First-principles data

Within DFT (PBEsol), In2Ga2AsP3 in P3m1 (on the lattice of In2Al2AsP3) (remark: without LO-TO splitting) is found to have a highest zone-center phonon frequency of 357 cm⁻¹.

Within r2SCAN meta-GGA, Ca2PtGaN in P4/mmm, tetragonal is found to have a lowest optical phonon at the zone centre (negative if imaginary) of 31.72 cm⁻¹.

Within CHGNet 0.3.0+D3(BJ) (machine-learned potential), ordered In0.25Al0.75Se in P6_3mc, hexagonal (pressurized to 3 GPa) (remark: without LO-TO splitting) is found to have a highest zone-center phonon frequency of 426 cm⁻¹.

Within MACE-MPA-0 (machine-learned potential), Zr2Cu2GaAl in P-6m2, hexagonal is found to have an elastic constant C44 of 64.21 GPa, a Poisson's ratio (Hill average) of 0.244, a longitudinal speed of sound in a polycrystal of 5.376 km/s, a transverse speed of sound in a polycrystal of 3.127 km/s and an elastic Debye temperature of 404.2 K.